## Zn3V2O8 (space group R-3m), ion: Zn, by: vacancy, directions: 3
r2SCAN (on a learned potential's structures, which DFT didn't relax again where its forces were small, with any size correction from that potential's own relaxations) results
3D Zn vacancy migration barrier: 0.83 eV